Calculated properties

bixbyite indium oxide (space group Ia-3), In-site Cr (Cr(In)), charge +1, spin 1, on the In site with 6 O at a mean 2.19 Å, about C2 symmetry, nucleus: In with 6 O at 2.13 to 2.26 Å, 3.33 Å from the atom with the most spin, mean of 2 alike by HSE06 (remark: the isotropic part lacks core polarization) => smallest-magnitude principal value of the ¹¹⁵In hyperfine tensor 42.9 MHz, indium-115 hyperfine tensor eigenvalue with the second-largest absolute value 43.0 MHz, largest-magnitude principal component of the indium-115 hyperfine interaction 48.1 MHz